Simulation summary

In₃Te₄ (R3̄m), r²SCAN geometry by LAK + Boltzmann transport with a constant relaxation time (remark: the same calculation in r2SCAN missed its lab check on Hall coefficients for a constant mean free path; without dispersion, so weakly bound layers or chains may lie too far apart; so anisotropic that a polycrystal's value can lie far from the mean) → ordinary Hall coefficient for B ∥ a and ωcτ ≪ 1 at 295 K (RH < 0 for electrons) -22.4 ×10⁻¹⁰ m³/C, ordinary part of the weak-field Hall coefficient at 295 K for H//c (RH < 0 if electron-like) -13.7 ×10⁻¹⁰ m³/C, 295 K ordinary Hall coeff. (low field, avg. over directions, − for electrons, + for holes) -19.5 ×10⁻¹⁰ m³/C
bare TiN(100), reaction [C6H4N3]* + Ru(tmm)(CO)3 → [C6H4N3]Ru(tmm)(CO)2* + CO (Ru(tmm)(CO)3 = tricarbonyl(trimethylenemethane)ruthenium) at a full inhibitor layer of benzotriazole (bound by benzotriazole → C6H4N3* + ½ H2; 5.0 per nm²), less one molecule per cell,, 1.78 nm² cell, gas at 10 Pa by transition-state theory on r2SCAN+rVV10 (remark: not checked against measurements; from a constrained structure, not a true saddle; the final products' energy is unknown; with estimated vibrations) → log10 of the site-normalised net rate (s⁻¹) at 150 °C, parallel reactions not considered -57.8, log10 of the site-normalised net rate (s⁻¹) at 250 °C, parallel reactions not considered -47.2, log10 of the site-normalised net rate (s⁻¹) at 350 °C, parallel reactions not considered -40.0
bixbyite In2O3 (Ia-3), Ag on In's site, C2-symmetric In site, neutral by HSE06 → smallest eigenvalue of the on-site force-constant matrix of Ag 9.3 eV/Å², on-site force constant of Ag along the intermediate principal axis 27.9 eV/Å², maximum principal value of the onsite force-constant tensor Φii of the silver atom 28.9 eV/Å²
gaseous dmap, name: 1-dimethylamino-2-propoxyl radical by ωB97M-V//ωB97X-D3(BJ) → change in cation energy upon geometry optimization from the neutral structure (cation rearranges) -3.46 eV, anion relaxation energy (E_relaxed − E_neutral geometry) -0.20 eV
gaseous InHF2 by ωB97M-V//r2SCAN+rVV10 (remark: only r2SCAN+rVV10 has a lab check's verdict) → dimerisation energy per dimer, negative if bound -2.14 eV
oxygen vacancy near the a-SiO₂/a-InGaZnO₄ interface, 6.3 Å into the amorphous InGaZnO4 from interface 2, total charge +2, reaction: H in the O vacancy + H on a nearby anion → the vacancy + H2 by r2SCAN + transition-state theory with a kT/h prefactor (remark: one path at one site in one model; the reactants have a lower arrangement; not checked against measurements) → log10 of the zero-point-energy-corrected forward reaction frequency in Hz (s⁻¹) at 125 °C 5.9, log10 of the zero-point-energy-corrected forward reaction frequency in Hz (s⁻¹) at 400 °C 9.0
4H-SiC, Mg(C), 4H phase, quasicubic C site, +2 charge state, spin moment 2 μB, Mg displaced from the lattice site, without scattering by free carriers, defect density 1e20 cm⁻³ by PBEsol (partly with r2SCAN force constants) + T-matrix and Boltzmann transport (remark: the same calculation in r2SCAN missed its lab check on dopants that give free carriers; the defect's scattering is probably a little low; leaves out scattering by the defect's spin or reorientation; from a small supercell, whose images affect the defect strongly) → average inverse phonon lifetime due to defects at 2 THz 1.9 ns⁻¹, average inverse phonon lifetime due to defects at 3 THz 400 ns⁻¹, average inverse phonon lifetime due to defects at 4 THz 28 ns⁻¹, average inverse phonon lifetime due to defects at 6 THz 150 ns⁻¹, average inverse phonon lifetime due to defects at 8 THz 210 ns⁻¹, average inverse phonon lifetime due to defects at 12 THz 210 ns⁻¹
threefold-coordinated Ga atom with one dangling bond and three N neighbours, near the interface between Si₃N₄ and the polar faces of Al₀.₂₅Ga₀.₇₅N, 0.6 Å into the Al0.25Ga0.75N from interface 1, the metal face, (0001), of Al0.25Ga0.75N against Si3N4, total charge +1, reaction: Ga-H + H on an anion → bare Ga + H2 by HISS + transition-state theory with a kT/h prefactor (remark: one path at one site in one model; not checked against measurements) → log10 of the zero-point-energy-corrected forward reaction frequency in Hz (s⁻¹) at 125 °C -3.7, log10 of the zero-point-energy-corrected forward reaction frequency in Hz (s⁻¹) at 400 °C 3.3, log10 of the backward rate constant in s⁻¹, including ZPE correction, at 125 °C 6.8, log10 of the backward rate constant in s⁻¹, including ZPE correction, at 400 °C 9.5